Computed values

| Formula | System | Theory | Remark | Segregation energy from the same defect in bulk Si (negative if bound) [eV] |
|---|---|---|---|---|
| diffusion of the Ge interstitial or interstitialcy along the Σ13 (510)[001] symmetric tilt grain boundary in diamond-cubic Si | charge state 0 | DD-PBE0 | not checked against measurements | -1.70 |